Within harmonic transition-state theory on rev-vdW-DF2, the reaction NiCp(NO)* → Ni(NO)* + (Cp)* on Ni/Si-terminated NiSi(111) precovered with 5.2 CH3 per nm² (1.16 nm² cell) (remark: this method missed its lab check on clean surfaces' barriers; the layer rearranges into a higher form than its reference, and a lower one may exist; a lower path may have been missed; may be too fast, as any rise to the separated fragments isn't counted) is found to have a log₁₀ of the reaction probability per gas-surface collision at 300 °C, without blocking by the layer of -12.8.